First-principles data

LAK on r²SCAN geometries gives a Zn atom (bonded to 4 O; to 5 O without the defect; 2.39 Å from the defect) at an O vacancy (charge +2; the missing O was bonded to 1 In and 3 Zn; nearest metals Zn at 2.2 Å, In at 2.2 Å, Zn at 2.4 Å, Zn at 2.5 Å and Zn at 3.3 Å) in amorphous InGaZnO4 (remark: such values missed their lab check; a learned potential made the glass; the sign means little, as η is near 1) a ⁶⁷Zn C_Q of -16.0 MHz.